Computed values

Crystal, Case, Functional, Remark, Result
α-arsenic(III) telluride, "Na_As, 4i lattice site, nearest-neighbour shell of 3 Te atoms, mean separation 2.66 Å", r2SCAN+rVV10 with HSE06 band edges, "a lower state may be missing; spin-orbit coupling matters here, and is left out; this method missed its lab check", (0/2−) charge transition level above the VBM 0.21 eV; (0/2−) charge transition level below the CBM 0.55 eV
cross-layer V_S–W_S complex in freestanding single-layer 2H-WS2, -, rev-vdW-DF2, such values missed their lab check, "(+/0) charge transition level above the VBM 0.31 eV; (+/0) charge transition level below the CBM 1.55 eV; Fermi-level position of the +1/0 charge-state transition, with the vacuum level as zero -5.62 eV; (0/−) charge transition level above the VBM 1.77 eV; (0/−) charge transition level below the CBM 0.09 eV; Fermi-level position of the 0/-1 charge-state transition, with the vacuum level as zero -4.16 eV"